WSe3 (P4/ncc) by revTPSS (remark: doubtful: it includes the strain energy of another functional's geometry) => formation energy from the elements -0.02 eV atom⁻¹
CdHgS$_{2}$ (P$\bar{4}$m2, no. 115), uniaxial strain ε = +1% along [110] by MACE-MPA-0 (machine-learned potential) (remark: without LO-TO splitting) => top zone-centre optical mode 254 cm^-1
α-copper indium diselenide, sheared by +1.5% between the [100] and [001] axes by GGA-PBEsol (remark: doubtful) => tangential stress 0.475 GPa
PdAuSn$_{8}$ (C222, no. 21) by GGA-PBE => lattice constant a 6.635 Å, b 11.79 Å, length of lattice vector c 6.551 Å, volumetric mass density 8.117 g/cm3, mean nearest-neighbour distance 2.843 Å
Mn$_{2}$SSe (C2/m, no. 12) by WC+SOC => magnetic moment per atom 0.00 μB/atom
NaCdSb (Pnma) by GGA-PBEsol => lattice constant a 7.928 Å, b 4.735 Å, length of lattice vector c 8.422 Å, volumetric mass density 5.403 g/cm3, mean nearest-neighbour distance 2.975 Å, d$_{min}$(Cd–first shell) 2.861 Å
In$_{3}$Na$_{5}$O$_{4}$ (C2/m, no. 12), in the unit cell of In$_{3}$Ag$_{5}$O$_{4}$ by GGA-PBE => mean nearest-neighbour distance 2.159 Å, mean Na-site bond distance (CN = 2) 2.154 Å
Ga$_{2}$PSb (P$\bar{4}$m2, no. 115) by GGA-PBE => volume per atom 25.2 Å³ per atom
Sn$_{2}$NCl (P$\bar{4}$m2, no. 115) by LDA => average DOS within approximately ±0.2 eV of the Fermi level 0.305 states/eV per atom, mean carrier speed at the Fermi energy 4.147 10⁵ m/s
As2Se3, sheet, -1.2% uniaxial strain along a shortest lattice vector by WC => E$_{vac}$ − E$_{VBM}$ 5.06 eV
VNbO4 (Pmma) by r2SCAN+D3(BJ)-ATM => magnetic moment per atom 0.27 μB/atom
GaAlO$_{3}$ (I4/mcm, no. 140) by GGA-PBE => softest optical mode frequency at q = 0 (negative if unstable) -334.0 cm^-1